Computed values

formula	space group	case	theory	result
LaLuCN₂O₂	P3m1, #156	-	r2SCAN meta-GGA	calculated band-gap energy 4.22 eV
PNO	Cc	+3% biaxial strain in the (001) plane, other dimensions held	r2SCAN meta-GGA	strain energy 6.294 meV atom⁻¹; mean biaxial stress (tension positive) 3.124 GPa